Formula  Space group  Case  Functional  Remark  Result
BaPbBr  R-3m, no. 166  -  vdW-DF3-opt1  without LO-TO splitting  highest optical phonon frequency at Γ 125 cm^-1
SrAg2Te2  C2/c, no. 15  -  DFT (PBEsol)  -  cell volume per atom 30.0 Å³/atom
CdZnSnO4  Pmma, no. 51  uniaxially strained by -2% along [001]  DFT (PBEsol)  doubtful  harmonic average of the effective mass of holes over crystal directions 3.022 m_e
C12H10Cl2ZnN2O4  P-1, no. 2  -  HSE06+D3  -  calculated direct gap E_g,dir 3.998 eV
C4Cl6Ge2O4Ru  P21/c  at 4 GPa  r2SCAN+D3(BJ)  doubtful  CBM effective mass 6.04 m_e
Co2ZrSi2  I4/mmm, no. 139  ε_biax = +3% in the (100) plane  MACE-MPA-0 (machine-learned potential)  -  strain energy per atom 25.39 meV atom⁻¹; average in-plane stress (tensile positive) 9.217 GPa
Pt5NiCu4  P4/mmm, no. 123  -  PET-OMat-S (machine-learned potential)  -  bulk elastic modulus 190 GPa
HfTaV2Ge2  P4mm, no. 99  -  DFT (r2SCAN)  -  D(E) averaged from about 0.2 eV below to about 0.2 eV above E_F 0.357 states/eV per atom; VRH shear modulus G 74.20 GPa; Young's modulus (Voigt–Reuss–Hill average) 196.4 GPa; elastic stiffness constant C11 239.3 GPa; elastic stiffness constant C12 204.5 GPa; elastic stiffness constant C13 104.6 GPa
Nb4GaC2P  P-6m2, no. 187  at 4.5 GPa  LDA+SOC  -  D(E) averaged from about 0.2 eV below to about 0.2 eV above E_F 0.369 states/eV per atom
BaPd2AsSb  I4/mmm, no. 139  +4.5% shear deformation between [001] and [110]  SG4  -  D(E) averaged from about 0.2 eV below to about 0.2 eV above E_F 0.456 states/eV per atom
CuGa4MnSe8  R3m  -  PET-OMat-S (machine-learned potential)  -  VRH shear modulus G 20.74 GPa; Young's modulus (Voigt–Reuss–Hill average) 55.96 GPa; elastic stiffness constant C11 97.78 GPa; elastic stiffness constant C12 44.85 GPa; elastic stiffness constant C13 40.37 GPa; elastic stiffness constant C33 110.7 GPa
copper(II) hexafluorozirconate  P-3, no. 147  -  mBEEF  -  total magnetic moment per atom 0.12 μB per atom
Ni3AgSn2Sb  Cm, no. 8  -  SevenNet-l3i5 (machine-learned potential)  -  VRH shear modulus G 30.00 GPa; Young's modulus (Voigt–Reuss–Hill average) 81.23 GPa; Poisson's ratio (Voigt–Reuss–Hill average) 0.354; longitudinal acoustic velocity (polycrystalline average) 3.922 km/s; polycrystalline transverse sound velocity 1.866 km/s; Debye temperature Θ_D from the average sound velocity 239.8 K
Fe6NiPtN2  I4/mmm, no. 139  -  BEEF-vdW  -  calculated band-gap energy 0.00 eV
Cu2ZnGeSTe3  Amm2  -  DFT (r2SCAN)  -  D(E) averaged from about 0.4 eV below to about 0.4 eV above E_F 0.326 states/eV per atom; ΔE vs. Cm order 34.81 meV atom⁻¹
Bi3GaS3Te3  Pm, no. 6  -  MGGAC  -  calculated direct gap E_g,dir 1.175 eV